compound  space group  case  theory  remark  result
indium phosphide  -  substitutional Fe impurity at the In site, neutral defect with 5 unpaired electrons  HSE06 (partly with r2SCAN force constants) + T-matrix  not checked against measurements; leaves out scattering by the defect's spin or reorientation  lowest-lying phonon scattering resonance frequency, phase-shift derived, sharp or broad 2.5 THz
hexagonal La2O3  P-3m1  N on O's site next to N on O's site, charge -1, spin 1/2, on the O site with 6 La at a mean 2.73 Å and the O site with 4 La at a mean 2.39 Å, about Cs symmetry, nucleus: O with 4 La at 2.37 to 2.45 Å, 3.07 Å from the atom with the most spin  r2SCAN on HSE06 geometries  this charge is never the stable one  ¹⁷O nuclear quadrupole coupling e²Qq/h -0.56 MHz; integrated spin magnetization in the atom's Voronoi volume 0.022 electrons